Simulation summary

Formula & Space group & Method & Result \\
\hline
Y(NH$_3$)(BH$_4$)$_3$ (monoammine yttrium borohydride) & Cmc2$_1$, orthorhombic & r2SCAN+rVV10 & mass density 1.45 g/cm³ \\
RbHSO$_4$ (rubidium bisulfate) & P2$_1$/c, monoclinic & r2SCAN & 4p orbital population per Rb atom (occupied states) 6.0; Rb 4p-band center vs. VBM (occupied states) -8.04 eV; 1s orbital population per H atom (occupied states) 0.4; H 1s-band center vs. VBM (occupied states) -8.17 eV; 3p orbital population per S atom (occupied states) 1.3; S 3p-band center vs. VBM (occupied states) -5.90 eV \\
La12In3Sn & P4/mmm & r2SCAN & on-site magnetic moment m_Sn -0.04 Bohr magnetons \\
CaGeAs & P4/nmm, tetragonal & r2SCAN & calculated bandgap energy 0.00 eV \\
BaLa$_2$F$_8$ & C2/m, monoclinic & r2SCAN shifted to the HSE06 gap & principal refractive index at 589 nm (axis close to the bc-plane normal) 1.57; n (E ∥ b, λ = 589 nm) 1.59; n (λ = 589 nm, E at 8° to c) 1.59 \\
ordered CdTe$_{0.75}$Se$_{0.25}$ & Pmm2, orthorhombic & r2SCAN+rVV10 shifted to the HSE06 gap & calculated absorption edge offset above E$_g$ 0.09 eV; absorption threshold for vertical transitions at α = 10 μm⁻¹ 2.85 eV; direct optical absorption coefficient α at λ = 589 nm 5.3 per μm; theoretical maximum power conversion efficiency of a 0.5 μm thick solar cell from direct absorption 29.9 % \\
Ag$_3$F$_8$ & P2$_1$/c, monoclinic & r2SCAN & elastic shear modulus 12.2 GPa; Young's modulus 32.1 GPa; Poisson coefficient 0.31; mass density 5.28 g/cm³; inverse volume compressibility 26.7 GPa; elastic anisotropy (universal index) 2.7 \\
CuAu$_3$F$_9$ & C222$_1$, orthorhombic & HSE06 & max. abs. magnetic moment per Cu atom (within atomic spheres) 0.83 Bohr magnetons \\
SrLa$_5$P$_6$ & C2/m, monoclinic & r2SCAN+rVV10 & elastic shear modulus 35.3 GPa; Young's modulus 90.9 GPa; Poisson coefficient 0.29; mass density 4.80 g/cm³; inverse volume compressibility 71.2 GPa; elastic anisotropy (universal index) 0.82 \\
Sc$_2$AuIn & P4/mmm, tetragonal & r2SCAN & distance between the nearest scandium and gold atoms 2.92 Å; distance between the nearest scandium and indium atoms 3.10 Å \\
Ca$_3$Ga$_2$Cl$_8$ & C2/m, monoclinic & r2SCAN+rVV10 & 4s orbital population per Ga atom (occupied states) 2.0; Ga 4s-band center vs. VBM (occupied states) -2.24 eV; 4p orbital population per Ga atom (occupied states) 0.8; 3p orbital population per Cl atom (occupied states) 5.7; Cl 3p-band center vs. VBM (occupied states) -2.22 eV \\
Sc$_5$TiPt$_6$ & Immm, orthorhombic & r2SCAN & unscreened Drude ħω_p 5.30 eV; minimum unscreened ħω_p over polarizations 4.51 eV; energy of the lowest plasmon mode 12.06 eV; LSPR quality factor −ε′/ε″ (λ = 633 nm) 0.73; solar absorptance α$_s$ (opaque) 38 %; visible transmittance T$_{vis}$ at a film thickness of 10 nm 51 % \\